Within r2SCAN molecular dynamics, the recoil ejection of Cu from the surface of H-modified Cu(111) (9.1 H nm⁻² added to the bare surface) (kick along the outward normal to the Cu atom, which has 9 Cu-Cu and 2 Cu-H bonds to the surface and lies 0.93 Å below the highest atom, 0.66 nm² cell at 0 K, one trajectory after a recoil of 5.27 eV) is found to have a vertical rise Δz of Cu at 13.99 fs of 0.55 Å, a vertical rise Δz of Cu at 27.19 fs of 1.06 Å, a vertical rise Δz of Cu at 40.39 fs of 1.53 Å, a vertical rise Δz of Cu at 55.79 fs of 2.02 Å, a vertical rise Δz of Cu at 73.39 fs of 2.51 Å and a vertical rise Δz of Cu at 97.59 fs of 3.01 Å.